Crystal, System, Functional, Remark, Partial charge of the reacting O atom at the transition state from Bader analysis [e], Partial charge of the reacting Si atom at the transition state from Bader analysis [e], Partial charge of the reacting Hf atom at the transition state from Bader analysis [e], Partial charge of the reacting N atom at the transition state from Bader analysis [e]
amorphous SiO2 with 4.1 OH per nm², "reaction O-[C5H13O2Si]* + HfCp(NMe2)3 → O-Hf(C5H5)(NMe2)2* + [C5H13O2Si]NMe2 (HfCp(NMe2)3 = (cyclopentadienyl)tris(dimethylamido)hafnium) at a full inhibitor layer of trimethoxy(propyl)silane (bound by Si(nPr)(OMe)3 + H* → SiC5H13O2* + CH4O; 2.8 per nm²), less one molecule per cell,, 1.45 nm² cell", r2SCAN+rVV10, an unconfirmed saddle; one patch of a glass that a learned potential made; the slab has a lower form, -1.58, 3.18, 2.42, -1.52